Simulation summary

| crystal | symmetry | system | theory | remark | result |
|---|---|---|---|---|---|
| GaAl$_5$Si$_6$P$_6$ | #8 | - | PBEsol | doubtful | CBM effective mass 0.32 m_0 |
| Fe$_2$Sr$_2$Ca$_3$BaO$_{12}$ | #81 | - | vdW-DF | doubtful: it includes the strain energy of another functional's geometry | energy relative to the composition-weighted average of Ba$_2$SrFeO$_6$ and Ca$_2$SrFeO$_6$ in their I4/m forms 9.071 meV per atom |
| Fe$_2$RuZr$_3$ | #123 | - | HSE06 | doubtful: it includes the strain energy of another functional's geometry | ΔH$_f$ -0.2 eV per atom |
| Ni$_6$CoFe$_3$ | #11 | (010)-oriented surface, 6.0 Å film | WC | - | net spin moment 1.4 μ_B/atom |